GaZnAlO4 in #160
functional: PBE
theoretical minimum direct energy gap: 2.003 eV

Mn2P2O7 in #14, +0.8% isotropic strain within the (001) plane
functional: LDA
remark: not the ground state
directionally averaged hole effective mass (harmonic mean): 1.601 mₑ
largest local magnetic moment (spin contribution): 4.464 Bohr magnetons
energy difference ΔE with respect to the unstrained lattice: 0.596 meV/atom
direction-averaged in-plane stress σip (positive for tension): 1.304 GPa

AlTaS4 in #65, uniaxial [100] strain of -2%
functional: PBEsol
theoretical energy band gap: 0.00 eV

Ta2WN3 in #174, uniaxial [0001] strain of -2.25%
functional: PBE
cell volume per atom: 11.3 Å³ per atom

NbLi in #221
functional: RPBE
average DOS within approximately ±0.2 eV of the Fermi level: 0.636 states/eV per atom
mean Fermi speed: 4.911 10⁵ m/s

CuPt-ordered InP0.5As0.5, +1.5% isotropic strain within the (10-10) plane
functional: PBEsol
cell volume per atom: 27.3 Å³ per atom

ordered MoS0.5Se1.5, two-dimensional structure
functional: LDA
directionally averaged hole effective mass (harmonic mean): 0.683 mₑ

YScInN3 in #44
functional: MS2
remark: doubtful: it includes the strain energy of another functional's geometry
formation energy: -1.18 eV atom⁻¹

EuZn2CSe in #156, -3% isotropic strain within the (0001) plane
functional: PBE
remark: doubtful
average DOS within approximately ±0.2 eV of the Fermi level: 0.347 states/eV per atom
spin polarization P close to the Fermi level: 96.79 %

V2Co21C6 in Fm-3m
functional: PBE
largest local magnetic moment (spin contribution): 1.590 Bohr magnetons

PbHg2ZnTe4 in #1
functional: MACE-MPA-0 (machine-learned potential)
frequency of the highest optical mode at Γ in the computed cell: 166.6 1/cm
ΔE relative to the Pmm2 configuration: 2.810 meV/atom

AuAlNI in #160
functional: LDA
remark: doubtful: it relaxed to a cell whose proportions differ from the given one's by over 8%
cell volume per atom: 18.7 Å³ per atom

La2AuAgAl6 in P4mm, -1% uniaxial strain along [010]
functional: PBE
average DOS within approximately ±0.2 eV of the Fermi level: 0.253 states/eV per atom

CsH2SbO4 in #4
functional: PBE+D3
remark: doubtful
directionally averaged hole effective mass (harmonic mean): 8.258 mₑ

ordered Hf0.5Ti0.5O2 in #119, at p = 3 GPa
functional: PBEsol
theoretical energy band gap: 2.25 eV
measured: Hf0.5Ti0.5O2 (orthorhombic, Pbcn): optical gap 3.42 eV (film, as deposited, indirect allowed transition, XPS Hf:Ti 0.48:0.52, optical absorption)

TiPd in #166
functional: SCAN
remark: doubtful: it includes the strain energy of another functional's geometry
formation energy: -0.42 eV atom⁻¹

MnFe2Co8Ni in #35
functional: MEAM (force field)
remark: without LO-TO splitting
highest Γ-point phonon frequency: 285 1/cm

BiSbSe2 in P3m1
functional: PBEsol+D3(BJ)
formation energy: -0.31 eV atom⁻¹

Cu2ScGaO4 in P-3m1
functional: GW (G₀W₀@PBE)
theoretical minimum direct energy gap: 2.589 eV

Fe in #139, +1% isotropic strain within the (001) plane
functional: PBE
total magnetic moment per atom: 0.00 μB/atom
measured: Fe (bct, I4/mmm): saturation moment per atom 2.2 μB (40 K, 0.8 nm film on MgO(001), Au capped, polarised neutron reflection)

CoRu3Si4 in #6, at p = 2 GPa
functional: PBE
average DOS within approximately ±0.2 eV of the Fermi level: 0.613 states/eV per atom
spin polarization P close to the Fermi level: -2.25 %
largest local magnetic moment (spin contribution): 0.475 Bohr magnetons

ScGe2InTe5 in #156, -0.5% isotropic strain within the (0001) plane
functional: rVV10
a-axis length: 4.257 angstrom
lattice parameter c: 17.28 angstrom
density ρ: 5.774 g/cc
mean nearest-neighbor separation: 2.941 angstrom
shortest Ge–neighbor distance in the first coordination shell: 2.956 angstrom
distance from Ge to its farthest first-shell neighbor: 3.134 angstrom

ordered Hf0.25Ti0.75O2 in #8, +1.2% isotropic strain within the (010) plane
functional: PBEsol
theoretical minimum direct energy gap: 2.997 eV

LiHgB2C2 in P-3m1, at 2 GPa
functional: PBE+D4
cell volume per atom: 10.1 Å³ per atom